Q: What does one-shot HSE06 on r2SCAN+rVV10 orbitals and geometries give for a freestanding (001)-oriented monoclinic ZrO₂ (P21/c) thin film with a thickness of 8 cation layers (in-plane lattice relaxed, with areas as cut, bare) (remark: this method missed its lab check; the k-mesh can miss a band edge)?
A: The mean bulk-based ionization potential (IP) of the top and bottom surfaces is 8.55 eV.

Q: What does one-shot HSE06 on r2SCAN+rVV10 orbitals and geometries give for a free-standing (111) slab of polar orthorhombic (Pca21) Hf₀.₅Zr₀.₅O₂ with 5 cation layers (polar axis c, Hf and Zr in alternate planes, with 1 × (O added as a peroxide) on each face per 45 Å² cell) (remark: this method missed its lab check; the k-mesh can miss a band edge)?
A: The ionisation potential from the bulk valence band maximum at the positively polarised face is 7.25 eV and the ionization energy (IE) from the bulk VBM at the face with negative polarization charge is 9.14 eV.

Q: What does one-shot HSE06 on r2SCAN+rVV10 orbitals and geometries give for a vacuum-separated HfO₂ (201) slab containing 5 cation planes and constructed from the antipolar orthorhombic structure (space group Pbca) (indexed on a 10.0 × 5.2 × 5.0 Å cell, bare) (remark: not checked against measurements; it may have no barrier to the lower form; only metastable; the k-mesh can miss a band edge)?
A: The ionisation potential referenced to the higher of the two faces' vacuum levels is 7.01 eV, the ionization energy of the surface with the lower vacuum level is 6.68 eV, the EA (higher-vacuum-level surface) is 2.18 eV, the EA (lower-vacuum-level face) is 1.85 eV and the calculated energy gap (counting any surface states) is 4.83 eV.